| Compound | Symmetry | System | Method | Result |
|---|---|---|---|---|
| hexagonal rhenium tungsten telluride ReWTe4 | P-6m2 | 1/1 superlattice | LDA | density of states within about 0.4 eV of the Fermi energy 0.568 states/eV per atom; largest local spin magnetic moment μ_spin 0.000 Bohr magnetons; spin polarization near the Fermi level 2.14 % |
| TaCr2 | Fd-3m | - | LDA | density of states within about 0.4 eV of the Fermi energy 1.073 states/eV per atom |